Simulation summary

At the r2SCAN level, Mg₂NbN₃ in P2₁/c, #14 shows a shear modulus μ of 133 GPa and an E of 315 GPa. At the r2SCAN level, Ir₄ZnGa₃ in P4/mmm, #123 shows a shear modulus μ of 104 GPa and an E of 273 GPa. According to r2SCAN, Ba₃Sn₅ in Cmcm, #63 has a shear modulus μ of 20 GPa and an E of 49 GPa. According to r2SCAN, CdSnBi₂ in I-42d, #122 has a shear modulus μ of 14 GPa and an E of 38 GPa. At the r2SCAN level, MnFeGa2 in I4/mmm shows a shear modulus μ of 55 GPa and an E of 143 GPa. At the r2SCAN+rVV10 level, Y₃Zr₂Sb₃ in P6₃/mcm, #193 shows a shear modulus μ of 53 GPa and an E of 132 GPa. According to PBEsol, LaIrAs in I41md has a shear modulus μ of 35 GPa and an E of 97 GPa. According to r2SCAN+rVV10, K3BiTe3 in P213 has a shear modulus μ of 8 GPa and an E of 19 GPa.